DFT results

amorphous InGaZnO4, Ga atom (bonded to 6 O at 1.90 to 2.15 Å), defect-free, quenched sample 4
functional: LAK on r2SCAN geometries
remark: such values missed their lab check; a learned potential made the glass
gallium-71 quadrupolar coupling C_Q: -6.5 MHz